First-principles data

compound, symmetry, theory, remark, threshold energy hν for an absorption coefficient of 1 per micron [eV]
Ba1 F4 O2 U1, C2/m, "an independent-particle absorption spectrum (r²SCAN, shifted to HSE06's gap)", "by direct transitions alone, 1.26 eV above the indirect gap", 6.14
ordered Ge₀.₅Si₀.₅P, P3m1, "r²SCAN+rVV10 with independent particles and HSE06's gap, where absorption reaches 1 per μm", "by direct transitions alone, 1.67 eV above the indirect gap", 2.44